Calculations on the decomposition BBB* → B2* + B* over Al-terminated γ-TiAl(110) with harmonic transition-state theory on r2SCAN+rVV10//rev-vdW-DF2 (remark: the same calculation in rev-vdW-DF2 missed its lab check on barriers; the saddle has no imaginary mode on a rigid slab; the surface itself rearranges; the slab's lower magnetic state isn't used) yield a log10 k_fwd (s⁻¹) at 200 °C of -2.3, a log10 k_fwd (s⁻¹) at 300 °C of 0.4, a log10 k_fwd (s⁻¹) at 400 °C of 2.3 and a log10 of the reverse rate coefficient in s⁻¹ per surface site at 300 °C, for unit coverages of the reacting species of 8.0.

With harmonic transition-state theory on optB88-vdW//rev-vdW-DF2, we obtain for Zn–Br bond scission of ZnBr* to Zn* + Br* over Mo(110) (remark: the same calculation in rev-vdW-DF2 missed its lab check on barriers) a log10 k_fwd (s⁻¹) at 200 °C of 11.9, a log10 k_fwd (s⁻¹) at 300 °C of 12.0, a log10 k_fwd (s⁻¹) at 400 °C of 12.1 and a log10 of the reverse rate coefficient in s⁻¹ per surface site at 300 °C, for unit coverages of the reacting species of 7.2.

With harmonic transition-state theory on RPBE//rev-vdW-DF2, we obtain for the fragmentation of adsorbed CH2CH into CH2 and CH adspecies on Si-terminated CoSi2(111) a log10 k_fwd (s⁻¹) at 200 °C of -4.7, a log10 k_fwd (s⁻¹) at 300 °C of -1.6, a log10 k_fwd (s⁻¹) at 400 °C of 0.6 and a log10 of the reverse rate coefficient in s⁻¹ per surface site at 300 °C, for unit coverages of the reacting species of 6.8.

With harmonic transition-state theory on RPBE//rev-vdW-DF2, we obtain for the reaction (Cp)* → CHCHCHCHCH* on Si-terminated TaSi2(10-12) a log10 k_fwd (s⁻¹) at 200 °C of 0.7, a log10 k_fwd (s⁻¹) at 300 °C of 2.8, a log10 k_fwd (s⁻¹) at 400 °C of 4.2 and a lg(k_rev/s⁻¹) at 300 °C of 4.4.

With harmonic transition-state theory on optB88-vdW//rev-vdW-DF2, we obtain for the elementary step COOH* → CO2* + H* at the Ni/Si-terminated (111) surface of NiSi (remark: the same calculation in rev-vdW-DF2 missed its lab check on barriers) a log10 k_fwd (s⁻¹) at 200 °C of 7.2, a log10 k_fwd (s⁻¹) at 300 °C of 8.2, a log10 k_fwd (s⁻¹) at 400 °C of 8.9 and a log10 of the reverse rate coefficient in s⁻¹ per surface site at 300 °C, for unit coverages of the reacting species of 1.3.

Calculations on breakdown of CH3OH already adsorbed on Co/Si-terminated CoSi(100) into CH3* and OH* with harmonic transition-state theory on optB88-vdW//rev-vdW-DF2 (remark: the same calculation in rev-vdW-DF2 missed its lab check on barriers) yield a log10 k_fwd (s⁻¹) at 200 °C of 0.2, a log10 k_fwd (s⁻¹) at 300 °C of 2.6, a log10 k_fwd (s⁻¹) at 400 °C of 4.3, a log10 of the reverse rate coefficient in s⁻¹ per surface site at 300 °C, for unit coverages of the reacting species of -6.3 and a log10 γ at 300 °C, γ = reaction probability per gas-surface collision of -6.7.

With harmonic transition-state theory on optB88-vdW//rev-vdW-DF2, we obtain for the reaction SiCl4* → SiCl3* + Cl* on Si-terminated C54-TiSi2(111) (remark: the same calculation in rev-vdW-DF2 missed its lab check on barriers) a log10 k_fwd (s⁻¹) at 200 °C of 5.5, a log10 k_fwd (s⁻¹) at 300 °C of 6.7, a log10 k_fwd (s⁻¹) at 400 °C of 7.6, a log10 of the reverse rate coefficient in s⁻¹ per surface site at 300 °C, for unit coverages of the reacting species of 0.8 and a log10 γ at 300 °C, γ = reaction probability per gas-surface collision of -5.1.

Calculations on *SiCl3 → *SiCl2 + *Cl on Mo5Si3(110) (Si-terminated) with harmonic transition-state theory on r2SCAN+rVV10//rev-vdW-DF2 (remark: the same calculation in rev-vdW-DF2 missed its lab check on barriers) yield a log10 k_fwd (s⁻¹) at 200 °C of 9.4, a log10 k_fwd (s⁻¹) at 300 °C of 10.0, a log10 k_fwd (s⁻¹) at 400 °C of 10.5 and a log10 of the reverse rate coefficient in s⁻¹ per surface site at 300 °C, for unit coverages of the reacting species of 2.3.

Calculations on *Al(C2H5)F2 → *Al(C2H5)F + *F on Al3Ta(110) (Al-terminated) with harmonic transition-state theory on optB88-vdW//rev-vdW-DF2 (remark: the same calculation in rev-vdW-DF2 missed its lab check on barriers) yield a log10 k_fwd (s⁻¹) at 200 °C of 5.5, a log10 k_fwd (s⁻¹) at 300 °C of 7.0, a log10 k_fwd (s⁻¹) at 400 °C of 8.1 and a log10 γ at 300 °C, γ = reaction probability per gas-surface collision of 0.0.

Calculations on the elementary step Mo(NH)Cl2* → MoCl2* + NH* on the Mo/N termination of β-Mo2N(001) with harmonic transition-state theory on rev-vdW-DF2 (remark: this method missed its lab check on barriers) yield a log10 k_fwd (s⁻¹) at 200 °C of 1.4, a log10 k_fwd (s⁻¹) at 300 °C of 3.3, a log10 k_fwd (s⁻¹) at 400 °C of 4.7 and a log10 of the reverse rate coefficient in s⁻¹ per surface site at 300 °C, for unit coverages of the reacting species of 2.5.

Calculations on the conversion of adsorbed CHCHCHC and adsorbed oxygen into adsorbed CCHCHC and adsorbed OH on Ir(111) with harmonic transition-state theory on rev-vdW-DF2 (remark: this method missed its lab check on barriers) yield a log10 of the forward rate constant in s⁻¹ at 200 °C, per site at unit coverages of -0.4, a log10 of the forward rate constant in s⁻¹ at 300 °C, per site at unit coverages of 2.0, a log10 of the forward rate constant in s⁻¹ at 400 °C, per site at unit coverages of 3.8 and a log10 of the reverse rate coefficient in s⁻¹ per surface site at 300 °C, for unit coverages of the reacting species of 1.5.

Calculations on the reaction Si(CH3)2(N(C(CH3)(NCH3))(CH3))* → Si(CH3)(N(C(CH3)(NCH3))(CH3))* + CH3* on Ni(111) with harmonic transition-state theory on RPBE//rev-vdW-DF2 yield a log10 k_fwd (s⁻¹) at 200 °C of 3.3, a log10 k_fwd (s⁻¹) at 300 °C of 5.0, a log10 k_fwd (s⁻¹) at 400 °C of 6.1 and a log10 of the reverse rate coefficient in s⁻¹ per surface site at 300 °C, for unit coverages of the reacting species of 4.9.

Calculations on the surface step Al(C2H5)3* + ScCl3* → Al(C2H5)3Cl* + ScCl2* on the Al/Sc-terminated (111) face of Al3Sc with harmonic transition-state theory on optB88-vdW//rev-vdW-DF2 (remark: the same calculation in rev-vdW-DF2 missed its lab check on barriers; the saddle is only one stage's, and another may be higher; DFT didn't follow the whole path) yield a log10 of the forward rate constant in s⁻¹ at 200 °C, per site at unit coverages of -3.0, a log10 of the forward rate constant in s⁻¹ at 300 °C, per site at unit coverages of -0.4, a log10 of the forward rate constant in s⁻¹ at 400 °C, per site at unit coverages of 1.4 and a log10 of the reverse rate coefficient in s⁻¹ per surface site at 300 °C, for unit coverages of the reacting species of 8.6.

Calculations on splitting of molecularly adsorbed P2 into 2 P adatoms on Al/Rh-terminated RhAl(110) with harmonic transition-state theory on rev-vdW-DF2 (remark: this method missed its lab check on barriers; an adsorbate's atoms are at most weakly bonded to each other) yield a log10 k_fwd (s⁻¹) at 200 °C of 3.9, a log10 k_fwd (s⁻¹) at 300 °C of 5.4 and a log10 k_fwd (s⁻¹) at 400 °C of 6.5.

With harmonic transition-state theory on rev-vdW-DF2, we obtain for the elementary step MoO(OH)Br2* → MoO2Br2* + H* on Si-terminated MoSi2(10-11) (hexagonal phase) (remark: this method missed its lab check on barriers) a log10 k_fwd (s⁻¹) at 200 °C of 7.6, a log10 k_fwd (s⁻¹) at 300 °C of 8.5, a log10 k_fwd (s⁻¹) at 400 °C of 9.2 and a log10 of the reverse rate coefficient in s⁻¹ per surface site at 300 °C, for unit coverages of the reacting species of 1.9.

With harmonic transition-state theory on r2SCAN+rVV10//rev-vdW-DF2, we obtain for SiH2I* ⟶ SiHI* + H* at the Si-terminated (011) facet of PtSi (lattice constants b < a < c) (remark: the same calculation in rev-vdW-DF2 missed its lab check on barriers) a log10 k_fwd (s⁻¹) at 200 °C of 6.1, a log10 k_fwd (s⁻¹) at 300 °C of 7.2, a log10 k_fwd (s⁻¹) at 400 °C of 8.0 and a log10 of the reverse rate coefficient in s⁻¹ per surface site at 300 °C, for unit coverages of the reacting species of 4.6.

Calculations on the conversion of adsorbed CH3N(CH2)CH3 and adsorbed oxygen into adsorbed CH3N(CH)CH3 and adsorbed OH on Ru(0001) with harmonic transition-state theory on rev-vdW-DF2 (remark: this method missed its lab check on barriers) yield a log10 of the forward rate constant in s⁻¹ at 200 °C, per site at unit coverages of -1.1, a log10 of the forward rate constant in s⁻¹ at 300 °C, per site at unit coverages of 1.4, a log10 of the forward rate constant in s⁻¹ at 400 °C, per site at unit coverages of 3.2 and a log10 of the reverse rate coefficient in s⁻¹ per surface site at 300 °C, for unit coverages of the reacting species of 5.0.

With harmonic transition-state theory on optB88-vdW//rev-vdW-DF2, we obtain for the conversion of adsorbed CHCHCHCHCHCO and adsorbed oxygen into adsorbed CCHCHCHCHCO and adsorbed OH on Rh(111) (remark: the same calculation in rev-vdW-DF2 missed its lab check on barriers) a log10 of the forward rate constant in s⁻¹ at 200 °C, per site at unit coverages of -0.4, a log10 of the forward rate constant in s⁻¹ at 300 °C, per site at unit coverages of 2.0, a log10 of the forward rate constant in s⁻¹ at 400 °C, per site at unit coverages of 3.7 and a log10 of the reverse rate coefficient in s⁻¹ per surface site at 300 °C, for unit coverages of the reacting species of 2.3.

With harmonic transition-state theory on optB88-vdW//rev-vdW-DF2, we obtain for the W(C2H5)F2* fragmentation step giving WF2* + C2H5* on an W(110) slab (remark: the same calculation in rev-vdW-DF2 missed its lab check on barriers) a log10 k_fwd (s⁻¹) at 200 °C of 7.4, a log10 k_fwd (s⁻¹) at 300 °C of 8.4, a log10 k_fwd (s⁻¹) at 400 °C of 9.0 and a log10 of the reverse rate coefficient in s⁻¹ per surface site at 300 °C, for unit coverages of the reacting species of 6.2.

With harmonic transition-state theory on RPBE//rev-vdW-DF2, we obtain for the elementary step Ti(NH)Cl3* → Ti(NH)Cl2* + Cl* at the N/Ti-terminated (100) surface of TiN a log10 k_fwd (s⁻¹) at 200 °C of 5.0, a log10 k_fwd (s⁻¹) at 300 °C of 6.4, a log10 k_fwd (s⁻¹) at 400 °C of 7.4 and a log10 of the reverse rate coefficient in s⁻¹ per surface site at 300 °C, for unit coverages of the reacting species of 8.0.

With harmonic transition-state theory on RPBE//rev-vdW-DF2, we obtain for the reaction C2H6* → 2 CH3* on Si-terminated tetragonal WSi2(112) (remark: the reactant is unbound in this method, so this means little) a log10 k_fwd (s⁻¹) at 200 °C of -8.1, a log10 k_fwd (s⁻¹) at 300 °C of -4.5 and a log10 k_fwd (s⁻¹) at 400 °C of -1.9.

With harmonic transition-state theory on rev-vdW-DF2, we obtain for the decomposition of adsorbed CCHC to adsorbed CCC and adsorbed H on silicon-terminated TiSi(210) (indexed with b < c < a) (remark: this method missed its lab check on barriers) a log10 k_fwd (s⁻¹) at 200 °C of -2.4, a log10 k_fwd (s⁻¹) at 300 °C of 0.4, a log10 k_fwd (s⁻¹) at 400 °C of 2.3 and a log10 of the reverse rate coefficient in s⁻¹ per surface site at 300 °C, for unit coverages of the reacting species of 4.3.

Calculations on *CH2OH → *HCHO + *H over Cu(111) with harmonic transition-state theory on optB88-vdW//rev-vdW-DF2 (remark: the same calculation in rev-vdW-DF2 missed its lab check on barriers) yield a log10 k_fwd (s⁻¹) at 200 °C of 4.7, a log10 k_fwd (s⁻¹) at 300 °C of 6.3, a log10 k_fwd (s⁻¹) at 400 °C of 7.3 and a log10 of the reverse rate coefficient in s⁻¹ per surface site at 300 °C, for unit coverages of the reacting species of 5.2.

Calculations on the elementary step CpAl(CH3CH(CH2)CH3)2* → CpAl(CH3CH(CH2)CH3)* + CH3CH(CH2)CH3* over NiAl(110) with mixed Al/Ni termination with harmonic transition-state theory on optB88-vdW//rev-vdW-DF2 (remark: the same calculation in rev-vdW-DF2 missed its lab check on barriers; the saddle has no imaginary mode on a rigid slab) yield a log10 k_fwd (s⁻¹) at 200 °C of 11.4, a log10 k_fwd (s⁻¹) at 300 °C of 11.5, a log10 k_fwd (s⁻¹) at 400 °C of 11.6, a log10 of the reverse rate coefficient in s⁻¹ per surface site at 300 °C, for unit coverages of the reacting species of 9.5 and a log10 γ at 300 °C, γ = reaction probability per gas-surface collision of 0.0.

With harmonic transition-state theory on rev-vdW-DF2, we obtain for CH3CH2CH* dissociation to CH3CH2C* + H* over ε-TaN(10-11) with N termination (remark: this method missed its lab check on barriers) a log10 k_fwd (s⁻¹) at 200 °C of 9.7, a log10 k_fwd (s⁻¹) at 300 °C of 10.2, a log10 k_fwd (s⁻¹) at 400 °C of 10.5 and a log10 of the reverse rate coefficient in s⁻¹ per surface site at 300 °C, for unit coverages of the reacting species of 3.5.

Calculations on Ir(CO)* → Ir* + CO* on the Si-terminated IrSi(011) surface (b < a < c) with harmonic transition-state theory on optB88-vdW//rev-vdW-DF2 (remark: the same calculation in rev-vdW-DF2 missed its lab check on barriers) yield a log10 k_fwd (s⁻¹) at 200 °C of -3.2, a log10 k_fwd (s⁻¹) at 300 °C of -0.4, a log10 k_fwd (s⁻¹) at 400 °C of 1.5 and a log10 of the reverse rate coefficient in s⁻¹ per surface site at 300 °C, for unit coverages of the reacting species of 8.3.

Calculations on the fragmentation of adsorbed Ni(CH2CHCH2)(CH2CCH2) into Ni(CH2CHCH2) and CH2CCH2 adspecies on Si-terminated NiSi2(111) with harmonic transition-state theory on r2SCAN+rVV10//rev-vdW-DF2 (remark: the same calculation in rev-vdW-DF2 missed its lab check on barriers) yield a log10 k_fwd (s⁻¹) at 200 °C of 5.9, a log10 k_fwd (s⁻¹) at 300 °C of 7.2, a log10 k_fwd (s⁻¹) at 400 °C of 8.1 and a log10 of the reverse rate coefficient in s⁻¹ per surface site at 300 °C, for unit coverages of the reacting species of 1.2.

With harmonic transition-state theory on RPBE//rev-vdW-DF2, we obtain for the reaction AlH3* → AlH2* + H* on Al/Ir-terminated IrAl(110) (remark: a bond is so stretched that an adsorbate may be little more than its pieces) a log10 k_fwd (s⁻¹) at 200 °C of 12.3, a log10 k_fwd (s⁻¹) at 300 °C of 12.5, a log10 k_fwd (s⁻¹) at 400 °C of 12.6 and a log10 of the reverse rate coefficient in s⁻¹ per surface site at 300 °C, for unit coverages of the reacting species of 10.0.

With harmonic transition-state theory on RPBE//rev-vdW-DF2, we obtain for the reaction ZrI2* + H* → ZrI* + HI* on Si-terminated ZrSi2(021) (axes c < a < b) (remark: probably too high; only an estimate, as no saddle converged) a log10 of the forward rate constant in s⁻¹ at 200 °C, per site at unit coverages of -4.8, a log10 of the forward rate constant in s⁻¹ at 300 °C, per site at unit coverages of -1.5, a log10 of the forward rate constant in s⁻¹ at 400 °C, per site at unit coverages of 0.8 and a log10 of the reverse rate coefficient in s⁻¹ per surface site at 300 °C, for unit coverages of the reacting species of 13.1.

With harmonic transition-state theory on rev-vdW-DF2, we obtain for the elementary step AlCl2* → AlCl* + Cl* at the Al/Co-terminated (110) surface of CoAl (remark: this method missed its lab check on barriers) a log10 k_fwd (s⁻¹) at 200 °C of 10.6, a log10 k_fwd (s⁻¹) at 300 °C of 10.9, a log10 k_fwd (s⁻¹) at 400 °C of 11.2 and a log10 of the reverse rate coefficient in s⁻¹ per surface site at 300 °C, for unit coverages of the reacting species of 8.3.

With harmonic transition-state theory on rev-vdW-DF2, we obtain for *CH3CCHC(CH3)O → *CH3CCHCCH3 + *O on RuAl(100) (Al-terminated) (remark: this method missed its lab check on barriers) a log10 k_fwd (s⁻¹) at 200 °C of 7.7, a log10 k_fwd (s⁻¹) at 300 °C of 8.6, a log10 k_fwd (s⁻¹) at 400 °C of 9.3 and a log10 of the reverse rate coefficient in s⁻¹ per surface site at 300 °C, for unit coverages of the reacting species of 3.8.

Calculations on the reaction NbI2* → NbI* + I* on Si-terminated NbSi2(10-12) with harmonic transition-state theory on RPBE//rev-vdW-DF2 (remark: the surface itself rearranges) yield a log10 k_fwd (s⁻¹) at 200 °C of 13.0, a log10 k_fwd (s⁻¹) at 300 °C of 13.1 and a log10 k_fwd (s⁻¹) at 400 °C of 13.1.